optB88-vdW gives a 2D slab of W$_2$S$_3$Te (space group No. 31) (thickness 1 layer) a calculated smallest direct gap of 1.627 eV.

LDA gives a neutral Si vacancy defect (site 6 of 8) in Ge$_3$Si$_4$ (space group No. 8) (42 atoms per supercell) a calculated gap between filled and empty levels of 0.000 eV.

PBEsol+D3 predicts that a 2D slab of GaIn$_3$Se$_4$ (space group No. 8) (thickness 1 layer) (remark: doubtful) has an ionization energy of 6.04 eV.

r2SCAN predicts that a (10-10) slab of Ni$_2$Pd (space group No. 164) (slab thickness = 4.6 Å) has a density of states within about 0.2 eV of the Fermi level of 0.956 states/eV per atom, a spin polarisation near the Fermi level of -67.95 % and a largest spin moment on one atom of 1.018 μB.

Stillinger-Weber (force field) predicts that Zn3SeTe2 (space group P3m1) (remark: without LO-TO splitting) has a top optical phonon of 309 cm-1.

LDA predicts that Au$_5$Fe$_3$ (space group No. 10) (remark: doubtful) has a density of states within about 0.4 eV of the Fermi level of 0.800 states/eV per atom and a spin polarisation near the Fermi level of -61.06 %.

PBE predicts that a neutral O vacancy defect (next to 1 Hf, 1 O and 2 Si) in TiHfSi$_2$O$_8$ (space group No. 65) (24 atoms per supercell) has a mean outward shift of the defect site's first shell of neighbours of 0.170 Å and a largest shift of a host atom of 0.392 Å.

PBE gives the (10-10) surface of wurtzite SiGe (space group P63mc) (10.2 Å film, hydrogen-capped) an electron affinity of 3.59 eV.

WC predicts that neutral antisite Ga on the Mo sublattice in A15 GaMo$_3$ (32 atoms per supercell) has a density of states within about 0.4 eV of the Fermi level of 0.520 states/eV per atom.

MACE-MPA-0+D3(BJ) (machine-learned potential) predicts that a neutral C vacancy defect in SiC (space group No. 160) (+2% biaxial (111) strain, 54-atom supercell, C-rich conditions) has a defect formation energy of 3.31 eV.

PBEsol predicts that a (110) slab of NiFe$_2$Co$_3$ (space group No. 25) (slab thickness = 4.0 Å) has a surface energy of 2.45 J/m2.

LDA predicts that a (100) slab of Ga$_2$AsCl (space group No. 31) (slab thickness = 6.0 Å) (remark: doubtful: it includes the strain energy of another functional's geometry) has a surface energy of 0.51 J/m2.

PET-OMat-S (machine-learned potential) gives CdPbTe$_2$ (space group No. 166) (remark: without LO-TO splitting) a top optical phonon of 107 cm-1.

PBE predicts that a (100) slab of CuS$_2$ (space group No. 58) (slab thickness = 9.4 Å) has a work function of 5.18 eV.

PBEsol predicts that a (100) slab of SnCu$_2$Au (space group No. 40) (slab thickness = 8.7 Å) has a work function of 4.59 eV.

PET-OMat-S (machine-learned potential) gives the (0001) surface of hexagonal La2O3 (space group P-3m1) (12.1 Å film) a surface energy of 0.65 J/m2.